DFT results

[hybrid DFT (HSE06)] rutile SnO2 (P42/mnm), Hg on Sn's site, charge +1, spin 1/2, about C2h symmetry, nucleus: Sn with 6 O at 2.04 to 2.13 Å, 3.88 Å from the atom with the most spin, mean of 2 alike (remark: the isotropic part lacks core polarization): smallest-magnitude ¹¹⁹Sn A-tensor principal component = 26.4 MHz, A(¹¹⁹Sn) principal value (middle in magnitude) = 28.0 MHz, largest-magnitude principal value of the ¹¹⁹Sn hyperfine tensor = 28.6 MHz